amorphous In-Ga-O with In:Ga = 1:2, O atom (bonded to 1 In and 2 Ga; 2.50 Å from the defect) at an O vacancy (charge +2; the missing O was bonded to 3 Ga; nearest metals Ga at 1.8 Å, Ga at 2.1 Å, Ga at 2.8 Å, In at 3.1 Å and Ga at 3.5 Å) by r2SCAN (remark: not checked against measurements; a learned potential made the glass; without the cell's charged background, about 0.2 eV higher per unit of positive charge; with the core hole its sign may differ) → initial-state O 1s binding-energy shift (relative to its element's mean in the defect-free film) 0.18 eV, initial-state O 1s binding-energy shift (relative to the same atom without the defect) 0.16 eV
clean Ir(111) surface, band of the C-H stretch of CH2 bonded to C and Ir (mixed with the antisymmetric C-H stretch of CH3 bonded to C; the higher in wavenumber of 2 such; one mode per cell) at the reacting site after the step ZnEt* → Zn* + Et* (earlier: ZnEt2 dissociates at its bond to Et), 1.0 nm² cell by rev-vdW-DF2 (remark: such values missed their lab check in r2SCAN+rVV10; the product may have lower forms) → harmonic wavenumber 2926 cm-1
P42/nmc tetragonal Hf0.5Zr0.5O2 containing 6.25% aluminum and 6.25% tantalum on the metal sites, clamped to the polar phase's (001) plane at 0% biaxial strain, in its own lowest orientation, one quasi-random Hf14Zr14Al2Ta2O64 cell by r2SCAN+rVV10 (remark: the tetragonal cell is distorted, and is tetragonal only on average) → mean Born effective charge of Al 3.26 e, mean Born effective charge of Hf 5.23 e, mean Born effective charge of Zr 5.33 e, mean Born effective charge of Ta 6.23 e, mean Born effective charge of O -2.61 e
Si-C bond oxidation of SiF3-CH2SiH3 (cluster model for SiC or SiCO) by aqueous H2O2/F⁻, 3 further explicit waters, etchant at 1 mol/L, its parts already together, multistep oxidation by r2SCAN-D4/SMD//B3LYP-D4 (remark: this method missed its lab check; no saddle was found, so a constrained structure stands in for it; in ωB97M-V/SMD it lies below a neighboring minimum, so is no barrier from that side) → Gibbs energy of the first transition state relative to the separated reactants (Si-F forms, 25 °C) 20.6 kJ/mol
carbon substituting for oxygen near the interface of amorphous Al2O3 on amorphous InGaZnO4, 0.1 Å into the amorphous InGaZnO4 from interface 2 by HISS (remark: one site in one model; the glass itself may hold the carrier; includes a wider rearrangement of the stack; an unsure charge correction; its depth differs with its charge; the same calculation in HSE06 missed its lab check) → transition level above valence band of amorphous InGaZnO4 (+6/+4) 3.29 eV, transition level above valence band of amorphous InGaZnO4 (+4/0) 3.34 eV
gas-phase dissociative ionization e⁻ + Ti(OMe)4(SMe2) → Ti(OMe)3(SMe2) + OCH3⁺ (rearranged) + 2 e⁻ by r2SCAN-D4//ωB97X-D3(BJ) (remark: not checked against measurements) → thermochemical threshold energy at 0 K 11.51 eV
As substituting for Si at the coincidence interface of B20 CoSi(001) with N-terminated TiN(111), one solute atom per 1.15 nm², matched at 6:15 surface cells, rotated by 0°, TiN strained by 1.5% and -2.4% by PBEsol (remark: not checked against measurements; an idealized interface, with no sites tried inside the TiN; the interface was relaxed in a higher electronic state) → segregation energy from a substitutional site in bulk CoSi (negative if bound) (most stable site) -0.58 eV
NH2/NH-terminated β-Si3N4(0001) (6.0 NH2 nm⁻², 6.0 NH nm⁻²), band of the antisymmetric N-H stretch of weakly hydrogen-bonded NH2 bonded to Hf and Si (one mode per cell) at the reacting site after the step N-Hf(NH2)(NEtMe)2* + NH3 → N-Hf(NH2)2(NEtMe)* + HNEtMe (earlier: Hf(NEtMe)4 binds at N-H and loses NEtMe as HNEtMe, then NH3 replaces the grafted group's NEtMe with NH2, releasing HNEtMe), 1.5 nm² cell by PBEsol (remark: the product may have lower forms) → mean length of the stretching bonds 1.026 Å